Calculated properties

We ran r2SCAN+rVV10 on Rb2AgPbBiTe4 (space group P3m1) and found that its shear modulus of elasticity is 17 GPa and its modulus of elasticity is 42 GPa.
When cubic C$_{6}$Co$_{21}$Nb$_{2}$ (space group Fm-3m) is calculated with PBEsol, the B$_{0}$ is 304 GPa.